Simulation summary

Compound	Case	Method	Highest spin moment of any atom [Bohr magnetons]
2H-AlN	neutral point defect Vac_N, 36 atoms/cell	optB88-vdW	0.164